{"compound": "interstitial H near the interface of amorphous HfO2 on amorphous In3GaZn2O8", "system": "3.0 Å into the amorphous In3GaZn2O8 from interface 1, bonded to 1 O at charge +1, bonded to 1 Ga + 1 In at charge -1", "method": "TASK", "remark": "one site in one model; a metastable level in HSE06; the glass itself may hold the carrier; the same calculation in HSE06 missed its lab check", "Fermi level above the amorphous In3GaZn2O8 VBM at which charge states 0 and -1 have equal formation energy [eV]": 0.23}